First-principles data

| formula | case | functional | remark | result |
|---|---|---|---|---|
| amorphous In-Zn-O (In:Zn = 5:1) containing one interstitial O2 molecule | at a site beside a void where it rests at charge 0 as a triplet O2 molecule, with O bonded to In at 2.37 Å, In at 2.44 Å, and O bonded to no metal | DFT (r2SCAN) | a learned potential made the glass; not checked against measurements, and a related check on crystals missed; one site in one model; in a larger cell the conduction band may take its electrons | transition level below conduction band (0/-2) -0.08 eV |
| an interstitial O2 molecule in amorphous Ga-Zn oxide (Ga:Zn = 1:5) | at a site beside a void where it rests at charge 0 as a triplet O2 molecule, with O bonded to Zn at 2.44 Å, and O bonded to Zn at 2.40 Å | DFT (r2SCAN) | a learned potential made the glass; not checked against measurements, and a related check on crystals missed; one site in one model | transition level below conduction band (0/-2) 0.66 eV; transition level below conduction band (0/-1) 0.68 eV; transition level below conduction band (-1/-2) 0.63 eV |
| N dopant at the O site of amorphous In-Zn-O with cation ratio In:Zn = 1:2 | threefold O site in the pristine host, with Zn at 1.88 Å and In at 2.03 and 2.05 Å | HSE06 (relaxed in HSE06) | a learned potential made the glass; not checked against measurements, and a related check on crystals missed; one site in one model | transition level below conduction band (+1/0) 0.80 eV; transition level below conduction band (0/-1) 0.76 eV; transition level above valence band (+1/-1) 1.31 eV; transition level above valence band (+1/0) 1.29 eV; transition level above valence band (0/-1) 1.34 eV |
| oxygen vacancy in amorphous mixed In–Zn oxide, metal ratio In:Zn = 1:3 | realization no. 4 of the 153-atom cell | DD-PBE0 | a learned potential made the glass; not checked against measurements | transition level below conduction band (+2/0, between each charge's most stable site) 0.06 eV |
| H_i defect in amorphous In-Zn oxide, cation ratio In:Zn = 2:1 | realization no. 4 of the 168-atom cell | DFT (r2SCAN) | a learned potential made the glass; not checked against measurements; the RPA puts such levels lower in energy; the trap may ionise in a larger cell | transition level below conduction band (+1/-1, between each charge's most stable site) -1.14 eV |
| chlorine substituting for oxygen in amorphous indium gallium zinc oxide (In:Ga:Zn = 1:2:1) | O site originally coordinated by Zn (1.99 Å), two In (2.16 and 2.23 Å) and Ga (2.18 Å) | HSE06 (relaxed in HSE06) | a learned potential made the glass; not checked against measurements; one site in one model; includes a lasting rearrangement of the glass | transition level below conduction band (+1/-1) -0.02 eV |
| H at an interstitial site in amorphous In-Ga-Zn oxide (In:Ga:Zn = 1:1:4 at. ratio) | sample mean | HSE06 (relaxed in HSE06) | a learned potential made the glass; not checked against measurements; the RPA puts such levels lower in energy; some of its traps are shallow in r2SCAN, and may ionise in a larger cell | transition level below conduction band (+1/-1, between each charge's most stable site) -0.51 eV |
| F dopant at the O site of amorphous Ga-Zn-O with cation ratio Ga:Zn = 2:1 | on the oxygen site formerly bound to zinc at 1.93 and 2.08 Å and to gallium at 1.93 and 1.95 Å | HISS | a learned potential made the glass; not checked against measurements; one site in one model; may include the glass's own relaxation | transition level below conduction band (+1/-1) 0.19 eV |
| amorphous In-Ga-O (In:Ga = 1:1) containing one interstitial O2 molecule | at the edge of a void, where it stays an S = 1 O2 molecule at net charge 0, one O with no metal neighbor and the other attached to In at 2.44 Å | DD-PBE0 | a learned potential made the glass; not checked against measurements, and a related check on crystals missed; one site in one model | transition level below conduction band (0/-2) 1.21 eV; transition level below conduction band (0/-1) 1.54 eV; transition level below conduction band (-1/-2) 0.88 eV |
| self-trapped holes (a peroxide at charge +2) in amorphous InGaZnO4 (cooled at 270 K/ps) | on atoms within a few Å of an O site at the top of the valence band, originally bonded to Zn at 1.94 Å, Zn at 1.99 Å, Zn at 2.00 Å, In at 2.22 Å | DD-PBE0 | a learned potential made the glass; not checked against measurements, and a related check on crystals missed; one site in one model | transition level below conduction band (+2/0) 2.17 eV; transition level above valence band (+2/0) 1.41 eV |
| interstitial O2 in a-InGaZnO with In:Ga:Zn = 2:3:1 | averaged over sites neighbouring voids | DD-PBE0 | a learned potential made the glass; not checked against measurements, and a related check on crystals missed | transition level below conduction band (0/-2) 1.11 eV; transition level below conduction band (0/-1) 1.05 eV; transition level below conduction band (-1/-2) 1.14 eV |
| O_i defect in amorphous Ga-Zn oxide, cation ratio Ga:Zn = 5:1 | at a site where it relaxes in charge state 0 to a peroxide ion, with O–Ga bonds of 1.93 and 1.95 Å on one O and 2.02 and 2.04 Å on the other | hybrid DFT (HSE06) | a learned potential made the glass; not checked against measurements, and a related check on crystals missed; a single hole may be bound too weakly; one site in one model; includes a lasting rearrangement of the glass | transition level below conduction band (0/-1) 1.47 eV; transition level below conduction band (-1/-2) 2.04 eV; transition level above valence band (0/-1) 1.85 eV; transition level above valence band (-1/-2) 1.29 eV |
| peroxide O-O dimer (self-trapped holes, defect charge +2) in amorphous Ga-Zn-O (1:1 Ga:Zn) | within a few angstroms of a valence-band-edge oxygen atom, originally with zinc neighbors at 1.91, 1.99, 2.02 and 2.05 Å | hybrid DFT (HSE06) | a learned potential made the glass; not checked against measurements, and a related check on crystals missed; one site in one model | transition level below conduction band (+2/0) 2.44 eV; transition level above valence band (+2/0) 0.65 eV |
| nitrogen substituting for oxygen in amorphous indium gallium zinc oxide (In:Ga:Zn = 3:1:1) | at an O site with original bond lengths of 1.91 and 1.94 Å (Zn–O) and 2.10 Å (In–O) | HSE06 (relaxed in HSE06) | a learned potential made the glass; not checked against measurements, and a related check on crystals missed; one site in one model; may include the glass's own relaxation | transition level below conduction band (0/-1) 0.09 eV; transition level above valence band (0/-1) 2.24 eV |
| O_i defect in amorphous In-Ga oxide, cation ratio In:Ga = 3:1 | peroxo species when q = 0, r(O–In) = 2.13, 2.32, 2.38 Å and, for the partner atom, r(O′–In) = 2.14, 2.15 Å | DFT (r2SCAN) | a learned potential made the glass; not checked against measurements, and a related check on crystals missed; the RPA puts such levels lower in energy; one site in one model; includes a lasting rearrangement of the glass | transition level below conduction band (0/-2) 0.73 eV |
| oxygen vacancy in amorphous mixed In–Ga oxide, metal ratio In:Ga = 2:1 | realization no. 3 of the 180-atom cell | DFT (r2SCAN) | a learned potential made the glass; not checked against measurements; the RPA puts such levels lower in energy | transition level below conduction band (+2/0, between each charge's most stable site) -0.49 eV |
| O_i defect in amorphous In-Ga oxide, cation ratio In:Ga = 1:2 | at a site where it relaxes in charge state 0 to a peroxide ion, with O–Ga bonds of 1.91 and 1.94 Å on one O and 1.99 and 2.03 Å on the other | DD-PBE0 | a learned potential made the glass; not checked against measurements, and a related check on crystals missed; a single hole may be bound too weakly; one site in one model | transition level below conduction band (0/-1) 0.96 eV; transition level below conduction band (-1/-2) 1.92 eV; transition level above valence band (0/-1) 3.04 eV; transition level above valence band (-1/-2) 2.08 eV |
| self-trapped-hole peroxide state (q = +2) in a-In-Ga-Zn-O with In:Ga:Zn = 3:1:2 | on atoms within a few Å of an O site at the top of the valence band, originally bonded to Zn at 1.97 Å, Zn at 1.99 Å, In at 2.09 Å, Zn at 2.17 Å | DD-PBE0 | a learned potential made the glass; not checked against measurements, and a related check on crystals missed; one site in one model | transition level below conduction band (+2/0) 1.86 eV; transition level above valence band (+2/0) 1.24 eV |
| F on O's site in amorphous In-Ga-Zn oxide (In:Ga:Zn = 2:1:2) | at an O site originally bonded to Ga at 1.78 Å, Ga at 1.91 Å, In at 2.15 Å | DD-PBE0 | a learned potential made the glass; not checked against measurements; one site in one model | transition level below conduction band (+1/-1) -0.84 eV |
| H at an interstitial site in amorphous In-Ga-Zn oxide (In:Ga:Zn = 1:1:2 at. ratio) | realization no. 1 of the 162-atom cell | HSE06 (relaxed in HSE06) | a learned potential made the glass; not checked against measurements; the RPA puts such levels lower in energy | transition level below conduction band (+1/-1, between each charge's most stable site, counting only the hydride at -1) -0.79 eV; transition level below conduction band (+1/-1, between each charge's most stable site) -0.42 eV |
| fluorine substituting for oxygen in amorphous indium gallium zinc oxide (In:Ga:Zn = 3:2:1) | at an O site originally bonded to Ga at 1.88 Å, Zn at 2.15 Å, In at 2.17 Å, Ga at 2.25 Å | DFT (r2SCAN) | a learned potential made the glass; not checked against measurements; one site in one model | transition level below conduction band (+1/-1) -0.56 eV |
| F dopant at the O site of amorphous Ga-Zn-O with cation ratio Ga:Zn = 1:2 | oxygen position formerly bound to one gallium (1.85 Å) and three zinc atoms (1.97, 2.02, 2.12 Å) | DFT (r2SCAN) | a learned potential made the glass; not checked against measurements; one site in one model | transition level below conduction band (+1/-1) -0.45 eV |
| self-trapped-hole peroxide state (q = +2) in a-In-Ga-Zn-O with In:Ga:Zn = 10:1:1 | within a few Å of an O site at EV, initial d(O–In) = 2.04, 2.06, 2.11 Å | DFT (r2SCAN) | a learned potential made the glass; not checked against measurements, and a related check on crystals missed; a single hole may be bound too weakly; one site in one model | transition level below conduction band (+2/+1) 0.70 eV; transition level above valence band (+2/+1) 0.34 eV |
| H at an interstitial site in amorphous In-Ga-Zn oxide (In:Ga:Zn = 1:3:6 at. ratio) | realization no. 4 of the 154-atom cell | DD-PBE0 | a learned potential made the glass; not checked against measurements | transition level below conduction band (+1/-1, between each charge's most stable site, counting only the hydride at -1) 0.27 eV; transition level below conduction band (+1/-1, between each charge's most stable site) 0.59 eV |
| F on O's site in amorphous In-Zn oxide (In:Zn = 1:1) | at an O site originally bonded to Zn at 1.95 Å, In at 2.07 Å, Zn at 2.08 Å, In at 2.14 Å | HISS | a learned potential made the glass; not checked against measurements; one site in one model; the ion has left its site, so it's more like an interstitial near a neutral vacancy | transition level below conduction band (+1/-1) -1.11 eV |
| oxygen vacancy in 1:3:2 amorphous In-Ga-Zn oxide (In:Ga:Zn cation ratio) | sample mean | DFT (r2SCAN) | a learned potential made the glass; not checked against measurements; the RPA puts such levels lower in energy | transition level below conduction band (+2/0, between each charge's most stable site) -0.12 eV |
| interstitial H in amorphous In2O3 | 180-atom sample no. 3 | DD-PBE0 | a learned potential made the glass; not checked against measurements | transition level below conduction band (+1/-1, between each charge's most stable site, counting only the hydride at -1) -1.24 eV; transition level below conduction band (+1/-1, between each charge's most stable site) -0.41 eV |
| Cl on O's site in amorphous In-Ga-Zn oxide (In:Ga:Zn = 4:2:3) | at an O site originally bonded to Ga at 1.89 Å, Ga at 1.92 Å, In at 2.29 Å, In at 2.30 Å | HISS | a learned potential made the glass; not checked against measurements; one site in one model; includes a lasting rearrangement of the glass | transition level below conduction band (+1/-1) -0.72 eV |
| N on O's site in amorphous In-Ga-Zn oxide (In:Ga:Zn = 5:1:6) | at an O site originally bonded to Zn at 1.94 Å, Zn at 1.97 Å, Zn at 2.03 Å, In at 2.10 Å | HISS | a learned potential made the glass; not checked against measurements, and a related check on crystals missed; one site in one model | transition level below conduction band (+1/-1) 0.87 eV; transition level above valence band (+1/-1) 2.15 eV |
| N on O's site in amorphous In-Zn oxide (In:Zn = 1:5) | at an O site originally bonded to Zn at 1.94 Å, In at 2.09 Å, In at 2.25 Å | HISS | a learned potential made the glass; not checked against measurements, and a related check on crystals missed; one site in one model; may include the glass's own relaxation | transition level below conduction band (+1/-1) 0.64 eV; transition level above valence band (+1/-1) 2.39 eV |